Compound & Symmetry & Case & Method & Remark & Net spin moment (charge +2) [μB] \\
\hline
o-hafnium(IV) oxide & Pca2_1 & vacancy-Mg pair (V_{O}–Mg_{Hf}) & HSE06 & the host may rearrange around Mg_Hf–v_O(+2) & 0 \\